Simulation summary

silver antimony ditelluride (AgSbTe2) (R-3m), r²SCAN geometry by r2SCAN (remark: without dispersion, so weakly bound layers or chains may lie too far apart; the lattice has imaginary phonons at 295 K in one or more functionals) => areal ballistic conductance for transport normal to the (0001) plane 0.162 ×10¹⁵ S/m², areal ballistic conductance for transport normal to the (10-10) plane 0.162 ×10¹⁵ S/m², areal ballistic conductance for transport normal to the (11-20) plane 0.160 ×10¹⁵ S/m², areal ballistic conductance for transport normal to the (10-11) plane 0.159 ×10¹⁵ S/m²
ditungsten nitride (W2N) (I41/amd), r²SCAN geometry by HSE06 (remark: the lattice has imaginary phonons at 295 K in one or more functionals) => areal ballistic conductance for transport normal to the (001) plane 0.710 ×10¹⁵ S/m², areal ballistic conductance for transport normal to the (100) plane 0.864 ×10¹⁵ S/m², areal ballistic conductance for transport normal to the (110) plane 0.859 ×10¹⁵ S/m², areal ballistic conductance for transport normal to the (101) plane 0.854 ×10¹⁵ S/m², areal ballistic conductance for transport normal to the (111) plane 0.857 ×10¹⁵ S/m²
Ru2Al3 (I4/mmm) by RPBE (remark: not checked against measurements) => areal ballistic conductance for transport normal to the (001) plane 0.278 ×10¹⁵ S/m², areal ballistic conductance for transport normal to the (100) plane 0.477 ×10¹⁵ S/m², areal ballistic conductance for transport normal to the (110) plane 0.502 ×10¹⁵ S/m², areal ballistic conductance for transport normal to the (101) plane 0.470 ×10¹⁵ S/m², areal ballistic conductance for transport normal to the (111) plane 0.499 ×10¹⁵ S/m², ⟨G/A⟩ in the ballistic limit, averaged over all plane normals 0.433 ×10¹⁵ S/m²
La2PBr2 (P-3m1), r2SCAN structure by LAK (remark: without dispersion, so weakly bound layers or chains may lie too far apart) => areal ballistic conductance for transport normal to the (0001) plane 0.0268 ×10¹⁵ S/m², areal ballistic conductance for transport normal to the (10-10) plane 0.275 ×10¹⁵ S/m², areal ballistic conductance for transport normal to the (11-20) plane 0.277 ×10¹⁵ S/m², areal ballistic conductance for transport normal to the (10-11) plane 0.259 ×10¹⁵ S/m²
3R-tantalum carbosulfide (R-3m), r²SCAN geometry by PBEsol (remark: without dispersion, so weakly bound layers or chains may lie too far apart) => areal ballistic conductance for transport normal to the (0001) plane 0.105 ×10¹⁵ S/m², areal ballistic conductance for transport normal to the (10-10) plane 0.460 ×10¹⁵ S/m², areal ballistic conductance for transport normal to the (11-20) plane 0.464 ×10¹⁵ S/m², areal ballistic conductance for transport normal to the (10-11) plane 0.459 ×10¹⁵ S/m²
B2 RhGa (Pm-3m), r2SCAN structure by HSE06 => areal ballistic conductance for transport normal to the (001) plane 0.521 ×10¹⁵ S/m², areal ballistic conductance for transport normal to the (110) plane 0.453 ×10¹⁵ S/m², areal ballistic conductance for transport normal to the (111) plane 0.469 ×10¹⁵ S/m²
TaCoB2 (Pnma), r2SCAN structure, axes b < a < c by r2SCAN+SOC => areal ballistic conductance for transport normal to the (001) plane 0.244 ×10¹⁵ S/m², areal ballistic conductance for transport normal to the (100) plane 0.207 ×10¹⁵ S/m², areal ballistic conductance for transport normal to the (010) plane 0.236 ×10¹⁵ S/m², areal ballistic conductance for transport normal to the (110) plane 0.240 ×10¹⁵ S/m², areal ballistic conductance for transport normal to the (101) plane 0.233 ×10¹⁵ S/m², areal ballistic conductance for transport normal to the (011) plane 0.242 ×10¹⁵ S/m²
CaAu (Cmcm), r2SCAN-relaxed structure, a < c < b by LAK => areal ballistic conductance for transport normal to the (001) plane 0.634 ×10¹⁵ S/m², areal ballistic conductance for transport normal to the (100) plane 0.391 ×10¹⁵ S/m², areal ballistic conductance for transport normal to the (010) plane 0.485 ×10¹⁵ S/m², areal ballistic conductance for transport normal to the (110) plane 0.410 ×10¹⁵ S/m², areal ballistic conductance for transport normal to the (101) plane 0.562 ×10¹⁵ S/m², areal ballistic conductance for transport normal to the (011) plane 0.620 ×10¹⁵ S/m²
HfGe2 (Cmcm), r2SCAN structure, axes c < a < b by r2SCAN => areal ballistic conductance for transport normal to the (001) plane 0.413 ×10¹⁵ S/m², areal ballistic conductance for transport normal to the (100) plane 0.378 ×10¹⁵ S/m², areal ballistic conductance for transport normal to the (010) plane 0.204 ×10¹⁵ S/m², areal ballistic conductance for transport normal to the (110) plane 0.371 ×10¹⁵ S/m², areal ballistic conductance for transport normal to the (101) plane 0.381 ×10¹⁵ S/m², areal ballistic conductance for transport normal to the (011) plane 0.406 ×10¹⁵ S/m²
ZrSi2-type LuGe2 by LAK (remark: not checked against measurements) => areal ballistic conductance for transport normal to the (001) plane 0.709 ×10¹⁵ S/m², areal ballistic conductance for transport normal to the (100) plane 0.613 ×10¹⁵ S/m², areal ballistic conductance for transport normal to the (010) plane 0.391 ×10¹⁵ S/m², areal ballistic conductance for transport normal to the (110) plane 0.606 ×10¹⁵ S/m², areal ballistic conductance for transport normal to the (101) plane 0.637 ×10¹⁵ S/m², areal ballistic conductance for transport normal to the (011) plane 0.699 ×10¹⁵ S/m²
Sr2PbGe2 (Cmmm), r2SCAN-relaxed structure, a < c < b by LAK => areal ballistic conductance for transport normal to the (111) plane 0.357 ×10¹⁵ S/m²
Ni5Ga3 (Cmmm), with the a axis shorter than b by LAK (remark: not checked against measurements) => areal ballistic conductance for transport normal to the (111) plane 0.574 ×10¹⁵ S/m², ⟨G/A⟩ in the ballistic limit, averaged over all plane normals 0.568 ×10¹⁵ S/m²